First-principles data

Mn-on-Mo substitutional defect at a C11b MoSi$_{2}$ (112)/[1-10] symmetric tilt boundary, boundary loaded with 4.89 solute atoms per nm² / LDA + Landauer transport (remark: the same calculation in r2SCAN missed its lab check on pure metals' clean boundaries; the functionals differ widely on the added resistance; what a magnetic solute adds depends strongly on the functional; the functionals differ on the solute's moment; may not be converged; sensitive to the cell, as the crystal has few channels; its magnetic state is unsure) / ΔRA relative to the clean boundary: 13.2 fΩ m² / AR: 26.9 fΩ m² / average electron reflection coefficient: 79.6 % / G/A (Landauer): 0.02960 ×10¹⁵ S/m²
Cl at the Σ7 (111) twist grain boundary in fcc Cu, occupying Cu lattice sites, 0.86 solutes per nm² / PBEsol + Landauer transport (remark: the same calculation in r2SCAN missed its lab check on pure metals' clean boundaries; the solute changed the boundary's structure; may not be converged) / ΔRA relative to the clean boundary: 0.068 fΩ m² / AR: 0.174 fΩ m² / average electron reflection coefficient: 16.3 % / G/A (Landauer): 0.9335 ×10¹⁵ S/m²
Cl at the Σ3 (112)[1-10] symmetric tilt grain boundary in fcc Rh, substituting for Rh, 2.83 solute atoms per nm² / r2SCAN + Landauer transport (remark: this method missed its lab check on pure metals' clean boundaries; may not be converged) / ΔRA relative to the clean boundary: 0.125 fΩ m² / AR: 0.493 fΩ m² / average electron reflection coefficient: 53.2 % / G/A (Landauer): 1.081 ×10¹⁵ S/m²
N at the symmetric Σ9 (221)[1-10] tilt GB in Mo (bcc), interstitial, 3.36 solute atoms/nm² / r2SCAN + Landauer transport (remark: this method missed its lab check on pure metals' clean boundaries; may not be converged) / ΔRA relative to the clean boundary: 0.236 fΩ m² / AR: 1.13 fΩ m² / average electron reflection coefficient: 57.5 % / G/A (Landauer): 0.5090 ×10¹⁵ S/m²
C_i at the (110) twin boundary in NiSi (MnP structure), boundary loaded with 1.47 solute atoms per nm² / PBEsol + Landauer transport (remark: the same calculation in r2SCAN missed its lab check on pure metals' clean boundaries) / ΔRA relative to the clean boundary: 0.45 fΩ m² / AR: 1.59 fΩ m² / average electron reflection coefficient: 49.6 % / G/A (Landauer): 0.3112 ×10¹⁵ S/m²
O guest atoms at the symmetric (10-11)[1-210] tilt boundary of hcp Ru, interstitial, 7.6 solute atoms/nm² / PBEsol + Landauer transport (remark: the same calculation in r2SCAN missed its lab check on pure metals' clean boundaries; may not be converged) / ΔRA relative to the clean boundary: 0.282 fΩ m² / AR: 0.566 fΩ m² / average electron reflection coefficient: 47.8 % / G/A (Landauer): 0.8438 ×10¹⁵ S/m²
titanium at a Σ5 coincidence-site-lattice symmetric tilt boundary in fcc Ir, (210) plane and [001] tilt axis, occupying Ir lattice sites, 6.05 solutes per nm² / PBEsol + Landauer transport (remark: the same calculation in r2SCAN missed its lab check on pure metals' clean boundaries; may not be converged) / ΔRA relative to the clean boundary: 0.658 fΩ m² / AR: 1.11 fΩ m² / average electron reflection coefficient: 69.6 % / G/A (Landauer): 0.6289 ×10¹⁵ S/m²
O (interstitial) at a grain boundary in NiAl (CsCl prototype, asymmetric Σ75, (3 -4 0)/(2 -11 10), 52.2°), number 100 of 141 candidate sites, most stable first, ranked by a machine-learned force field, solute areal density 0.81 nm⁻² / r2SCAN + Landauer transport (remark: this method missed its lab check on pure metals' clean boundaries; may depend on the cell's size; may not be converged) / ΔRA relative to the clean boundary: 0.074 fΩ m² / AR: 0.796 fΩ m² / mean electron reflectivity seen from the (3 -4 0) grain: 44.8 % / mean electron reflectivity seen from the (2 -11 10) grain: 45.3 % / G/A (Landauer): 0.5660 ×10¹⁵ S/m²
interstitial H at the Σ7 (321)[-111] symmetric tilt grain boundary in CsCl-type RuAl, 3.0 solute atoms per nm² / r2SCAN + Landauer transport (remark: this method missed its lab check on pure metals' clean boundaries; may not be converged) / ΔRA relative to the clean boundary: 0.32 fΩ m² / AR: 1.44 fΩ m² / average electron reflection coefficient: 66.3 % / G/A (Landauer): 0.4616 ×10¹⁵ S/m²
interstitial O at the Σ3 (112)[1-10] symmetric tilt grain boundary in fluorite CoSi2, 0.96 solute atoms per nm² / r2SCAN + Landauer transport (remark: this method missed its lab check on pure metals' clean boundaries; may not be converged) / ΔRA relative to the clean boundary: 0.19 fΩ m² / AR: 1.90 fΩ m² / average electron reflection coefficient: 60.6 % / G/A (Landauer): 0.3192 ×10¹⁵ S/m²
C substituting for Si at the (131) twin boundary in C54 TiSi2, 2.74 solute atoms per nm², with a the shortest axis and c the longest / r2SCAN + Landauer transport (remark: this method missed its lab check on pure metals' clean boundaries; may not be converged) / ΔRA relative to the clean boundary: 0.050 fΩ m² / AR: 2.00 fΩ m² / average electron reflection coefficient: 55.5 % / G/A (Landauer): 0.2778 ×10¹⁵ S/m²
Cl substituting for Sc at the Σ3 (112)[1-10] symmetric tilt grain boundary in L12 Al3Sc, boundary loaded with 0.61 solute atoms per nm² / LAK + Landauer transport (remark: the same calculation in r2SCAN missed its lab check on pure metals' clean boundaries; may not be converged) / ΔRA relative to the clean boundary: 0.070 fΩ m² / AR: 1.85 fΩ m² / average electron reflection coefficient: 50.9 % / G/A (Landauer): 0.2756 ×10¹⁵ S/m²